Crystal & Space group & System & Method & Result & experiment \\
\hline
Ta₄N₅ & I4/m, tetragonal & - & r²SCAN & D(E) averaged from about 0.4 eV below to about 0.4 eV above EF 0.176 states/eV per atom & - \\
L10 NiFe & - & - & GGA-PBEsol & D(E) averaged from about 0.4 eV below to about 0.4 eV above EF 0.838 states/eV per atom; electron spin polarization in an energy window around EF -20.37 %; largest atomic spin magnetic moment 2.547 Bohr magnetons & Fe0.5Ni0.5 (alloy, Fm-3m): ordered moment 2.54 μB (single crystal, for Fe, 300 K, disordered, neutron scattering) \\
Zn₃Se₂Te (100) surface & I4̄m2, tetragonal & 4.1 Å film & HSE & calculated minimum direct energy gap 2.953 eV & - \\
ThPbI₆ & P3̄1c, trigonal & Te-on-I substitution (Te(I)), 1 in 24 & HSE & calculated widest gap in the density of states around EF 1.295 eV; calculated E_LUMO − E_HOMO 1.291 eV; net spin magnetic moment per cell 1 Bohr magnetons; largest atomic spin magnetic moment 0.587 Bohr magnetons & - \\
NiAlSn & F4̄3m, cubic & neutral Ni monovacancy (V(Ni)), 24-atom cell, from the pure elements & r²SCAN & formation energy 1.63 eV & - \\
SnZn₃S₄ & P4̄3m, cubic & - & N12 & ΔHf -0.50 eV per atom & - \\
Ga₃Al₃P₂As₄ & Pm, monoclinic & Si-on-As substitution (Si(As)) (site 4 of 4), 1 in 8 & r²SCAN & unit cell dimension c 11.91 Å; volumetric strain based on volume per atom -0.015 % & - \\
BaLaPd₂Ga₂ & P3̄m1, trigonal & Co-on-Pd substitution (Co(Pd)), 1 in 8 & HSE & D(E) averaged from about 0.4 eV below to about 0.4 eV above EF 0.650 states/eV per atom & - \\